First-principles data

Within r2SCAN, manganese substituted for silicon at the coherent interface between C54-phase TiSi2(001) and oxygen-terminated alpha-quartz SiO2(0001) (lowest-energy site, 1 solute per 0.59 nm², 1:1 surface-cell match, 0.1° rotation, SiO2 strained -2.9% and -3.4%, a < b < c setting) (remark: an idealized interface, with no sites tried inside the SiO2) is found to have a closest Mn-O separation at the solute atom of 1.83 Å, a closest Mn-Si separation at the solute atom of 2.36 Å, a q_Bader of the Mn solute of 0.76 e, a Hirshfeld-projected local moment on the Mn impurity atom of 3.30 μ_B and a Voronoi volume of the Mn solute of 13.2 Å3.